With r2SCAN, we obtain for BaNi2Bi2O8 [R-3] a magnetic moment of 0.1 μ_B/atom. With PBE+D3(BJ), we obtain for a 2D sheet of bulk Janus 3R-MoSSe (2-layer) an energy of cleavage of 0.6 J/m2. With PBEsol, we obtain for CsSbO3 [Pm-3m] a longitudinal sound speed in the polycrystalline material of 5.961 km s⁻¹, an aggregate shear-wave velocity VS of 3.627 km s⁻¹ and a Debye temperature (elastic) of 493.2 K. Calculations on ScInO3 [R-3] with LDA (remark: doubtful: it includes the strain energy of another functional's geometry) yield an enthalpy of formation of -2.8 eV/atom.